Computed values

r²SCAN+rVV10 with HSE06 band edges gives P21/m HfS3(001) on R-3m Bi2Te2Se(0001) (remark: this method missed its lab check) a conduction offset (film less substrate) of 0.42 eV.
r²SCAN+rVV10 with HSE06 band edges predicts that ZnTe(110) on BiInO3(010) (remark: this method missed its lab check) has a conduction offset (film less substrate) of -0.01 eV.
r²SCAN+rVV10 with HSE06 band edges gives SiO2(110) [I-42d] on GeSb2Te4(0001) (remark: this method missed its lab check) a conduction offset (film less substrate) of 3.51 eV.
HSE06 hybrid DFT predicts that SiGe(110) on AlP(110) (remark: not checked against measurements) has a conduction offset (film less substrate) of 0.26 eV.
r²SCAN+rVV10 with HSE06 band edges predicts that Ta3N5(110) on Bi2GeO5(100) (remark: this method missed its lab check) has a conduction offset (film less substrate) of 0.37 eV.
r²SCAN+rVV10 with HSE06 band edges predicts that InGaAs2(112) [zincblende (110)] on Bi2O2Se(103) (remark: this method missed its lab check) has a conduction offset (film less substrate) of 0.46 eV.
r²SCAN+rVV10 with HSE06 band edges predicts that TlBiS2(0001) on cubic CdS(111)A (remark: this method missed its lab check) has a conduction offset (film less substrate) of -0.87 eV.
r²SCAN+rVV10 with HSE06 band edges predicts that Bi2Te2Se(0001) on Ag5SbS4(110) (remark: this method missed its lab check) has a conduction offset (film less substrate) of -0.66 eV.